Computed values

We ran DFT-r2SCAN on the (112) surface of Sc2NiSi3 in Pmmn (no spin) and found that its vacuum work function is 4.2 eV.
We ran DFT-HSE06 on ordered InAs0.5P0.5 in P-4m2 and found that its theoretical bandgap energy is 0.8 eV.
When a V20PtSi4C7(102) slab in Cmm2 is calculated with DFT-r2SCAN, the γ_surf is 2.6 J m-2.
When Wadsley–Roth Nb12WO33 is calculated with DFT-HSE06, the theoretical bandgap energy is 3.4 eV.